First-principles data

| Compound | Symmetry | System | Theory | Remark | Result |
|---|---|---|---|---|---|
| Ca2AuN | R3m, no. 160 | on the lattice of Sr2AuN | hybrid DFT (HSE06) | doubtful: the result may have an error that comes from the set-up or the analysis | calculated smallest valence-to-conduction band gap at the same k-point 1.443 eV |
| Sr2AlNbO6 | I4/m, no. 87 | +2.4% uniaxial strain along [110] | DFT (r2SCAN) | doubtful; without LO-TO splitting | highest-frequency Γ mode without LO–TO splitting 842 cm^-1 |